Computed values

orthorhombic osmium diboride
functional: DFT-PBEsol
first-shell Os bond distance (max.): 2.284 angstrom